Calculated properties

Q: What does PBEsol give for tetragonal ZrGa₂Al (space group P4/mmm, #123)?
A: The density of electronic states g(E) within roughly 0.2 eV on either side of the Fermi level is 0.462 states/eV per atom, the arithmetic mean of the Voigt and Reuss shear moduli is 45.64 GPa, the polycrystalline Young's modulus (Hill) is 119.8 GPa, the single-crystal elastic constant C11 is 144.0 GPa, the single-crystal elastic constant C12 is 85.25 GPa and the single-crystal elastic constant C13 is 81.55 GPa.